First-principles data

[r2SCAN+rVV10] ordered Mg0.75Cd0.25Te (space group P-43m, no. 215), Ta_Cd, an ordered alloy (remark: the spin is unsure): μ_Ta in the PAW sphere at defect charge state q = 0 = 1.77 μB